Simulation summary

Formula; Symmetry; Case; Functional; Remark; Highest zone-center phonon [cm⁻¹]
SrMgPt2Al; I-4m2; on the lattice of CaMgPt2Al; DFT (PBEsol); without LO-TO splitting; 343